Computed values

Crystal, Space group, Case, Theory, Remark, Result
hexagonal Lu2O3, -, -1.5% (0001) biaxial strain, PBE+D3, -, energy relative to the unstrained structure 5.245 meV/atom; direction-averaged in-plane stress σip (positive for tension) -4.500 GPa
Cu6In3Al2GaO12, P-31m, +1% biaxial strain in the (0001) plane, PET-OMat-S (machine-learned potential), -, energy relative to the unstrained structure 1.575 meV/atom; direction-averaged in-plane stress σip (positive for tension) 2.013 GPa
V2Se8I, #97, [110] axis strained uniaxially by +0.75%, PBE, -, "energy relative to the unstrained structure 0.026 meV/atom; σ (uniaxial, tension positive) 0.095 GPa"
Zn2SSe, #156, -3% (0001) biaxial strain, Stillinger-Weber (force field), -, energy relative to the unstrained structure 18.61 meV/atom; direction-averaged in-plane stress σip (positive for tension) -5.194 GPa
Pd3Ag3Sn2, Pmm2, +4.5% shear strain between [010] and [100], PET-OMat-S (machine-learned potential), -, energy relative to the unstrained structure 2.738 meV/atom; shear component of the stress tensor 1.079 GPa
TiO2, #227, +2.25% (001) biaxial strain, Buckingham (force field), -, energy relative to the unstrained structure 2.240 meV/atom; direction-averaged in-plane stress σip (positive for tension) 0.633 GPa
ScAlO3, R3c, +1% biaxial strain in the (0001) plane, rigid-ion Morse (force field), -, energy relative to the unstrained structure 2.963 meV/atom; direction-averaged in-plane stress σip (positive for tension) 4.679 GPa
SiGe, #6, [001] axis strained uniaxially by -1%, GFN1-xTB (tight binding), -, "energy relative to the unstrained structure 0.767 meV/atom; σ (uniaxial, tension positive) -1.058 GPa"
Ag3CuNi2Sn2, P-4m2, +0.8% uniaxial strain along [100], SevenNet-l3i5 (machine-learned potential), -, "energy relative to the unstrained structure 0.175 meV/atom; σ (uniaxial, tension positive) 0.432 GPa"
Ge2SSe, #31, -1.2% (010) biaxial strain, LDA, -, energy relative to the unstrained structure 2.552 meV/atom; direction-averaged in-plane stress σip (positive for tension) -1.506 GPa
Ni5Pd3, #6, -2.4% (001) biaxial strain, MEAM (force field), -, energy relative to the unstrained structure 19.37 meV/atom; direction-averaged in-plane stress σip (positive for tension) -10.88 GPa
NbScSi2, #26, -1% (001) biaxial strain, PET-OMat-S (machine-learned potential), -, energy relative to the unstrained structure 2.821 meV/atom; direction-averaged in-plane stress σip (positive for tension) -2.764 GPa
galena (PbS), Fm-3m, +1.5% biaxial strain in the (001) plane, PBE, -, energy relative to the unstrained structure 4.616 meV/atom; direction-averaged in-plane stress σip (positive for tension) 1.870 GPa
L10 PtFe, -, +0.5% (001) biaxial strain, MEAM (force field), -, energy relative to the unstrained structure 0.407 meV/atom; direction-averaged in-plane stress σip (positive for tension) 0.960 GPa
zinc-blende GaN, F-43m, "+3% biaxial strain in the (001) plane, other dimensions held", r²SCAN, -, energy relative to the unstrained structure 26.12 meV/atom; direction-averaged in-plane stress σip (positive for tension) 11.52 GPa
Ni4Si3Ge, Pm, -1.2% biaxial strain in the (010) plane, PBEsol, doubtful, energy relative to the unstrained structure 1.535 meV/atom
Hg2ZnTe3, Imm2, +3% uniaxial strain along [010], LDA, -, "energy relative to the unstrained structure 4.280 meV/atom; σ (uniaxial, tension positive) 1.457 GPa"
Al2Ga4P3As3, #8, "uniaxial strain ∥ [010]: +3%, transverse dimensions constant", PET-OMat-S (machine-learned potential), -, "energy relative to the unstrained structure 7.688 meV/atom; σ (uniaxial, tension positive) 3.607 GPa"
In3GaAl2N6, Cm, -2% uniaxial strain along [100], PET-OMat-S (machine-learned potential), -, "energy relative to the unstrained structure 3.465 meV/atom; σ (uniaxial, tension positive) -4.080 GPa"
cubic TiBaO3, -, -0.8% (001) biaxial strain, rigid-ion Morse (force field), -, energy relative to the unstrained structure 1.095 meV/atom; direction-averaged in-plane stress σip (positive for tension) -1.730 GPa
SbNbN2Cl2, #160, under +2.25% shear between [1-100] and [0001], PBE+D3(BJ), -, energy relative to the unstrained structure 0.299 meV/atom; shear component of the stress tensor 0.256 GPa
lonsdaleite (C), -, -3% (10-10) biaxial strain, PBE, -, energy relative to the unstrained structure 43.74 meV/atom; direction-averaged in-plane stress σip (positive for tension) -42.80 GPa
SnSi3C2Ge2, #156, +1% (0001) biaxial strain, PET-MAD-S 1.6 (machine-learned potential), -, energy relative to the unstrained structure 2.347 meV/atom; direction-averaged in-plane stress σip (positive for tension) 2.188 GPa
3R-MoS2, R3m, +0.75% biaxial strain in the (0001) plane, LDA, -, energy relative to the unstrained structure 1.532 meV/atom; direction-averaged in-plane stress σip (positive for tension) 2.170 GPa
ScInGaN3, Imm2, -2.4% biaxial strain in the (001) plane, PBEsol, -, energy relative to the unstrained structure 8.597 meV/atom; direction-averaged in-plane stress σip (positive for tension) -4.308 GPa
NbBr4, #12, +4.5% (100) biaxial strain, LDA, -, energy relative to the unstrained structure 15.91 meV/atom; direction-averaged in-plane stress σip (positive for tension) 1.999 GPa
Zn5SSe2Te2, R3m, "+2.4% uniaxial strain along [11-20], other dimensions held", PBE, -, "energy relative to the unstrained structure 3.564 meV/atom; σ (uniaxial, tension positive) 2.004 GPa"
PbSnSSe, Amm2, "-3% uniaxial strain along [100], other dimensions held", r²SCAN+rVV10, -, "energy relative to the unstrained structure 6.567 meV/atom; σ (uniaxial, tension positive) -2.662 GPa"
Zn2AsBr, #156, "(11-20) in-plane biaxial strain of +3%, no out-of-plane cell relaxation", PET-MAD-S 1.6 (machine-learned potential), -, energy relative to the unstrained structure 8.825 meV/atom; direction-averaged in-plane stress σip (positive for tension) 1.630 GPa
Bi2TeSe, #156, +2% (0001) biaxial strain, PBE+D3(BJ), -, energy relative to the unstrained structure 5.313 meV/atom; direction-averaged in-plane stress σip (positive for tension) 1.339 GPa
Ti2CaSr2O7, #107, under +0.75% shear between [001] and [110], rigid-ion Morse (force field), -, energy relative to the unstrained structure 0.146 meV/atom; shear component of the stress tensor 0.493 GPa
Al2In2AsPSb2, #25, [100] axis strained uniaxially by -1.5%, PET-MAD-S 1.6 (machine-learned potential), -, "energy relative to the unstrained structure 1.411 meV/atom; σ (uniaxial, tension positive) -1.076 GPa"